LuHf7Os8 in Pm-3m, spin-orbit: if heavy | the bands' velocities (r2SCAN, with PBEsol's spin-orbit correction) | plasma energy in r2SCAN 4.14 eV
Mg3H4O in P3m1 | r2SCAN+rVV10 | magnetic moment 0.00 μB/atom
Sc2Mg14N3 in P-3m1 | PBEsol | shear modulus 31 GPa | Young's modulus 77 GPa
RbPd2P2 in Cmcm | r²SCAN | formation energy -0.58 eV/atom